{"formula": "ErZnAsO", "sg": "P4/nmm", "case": "(001) surface, ending in half a plane of Zn over As, from the bulk band edges", "xc": "DFT-HSE06", "remark": "4f levels left out", "ionisation energy [eV]": 4.9}
{"formula": "tetragonal Bi2FeO6", "sg": "P42/mnm", "case": "(1 0 3)-oriented surface, top layer O, then 2 O, Bi2Fe, 2 O, O and O", "xc": "DFT-r2SCAN", "sphere-integrated magnetic moment of the topmost iron atoms [μ_B]": 2.77}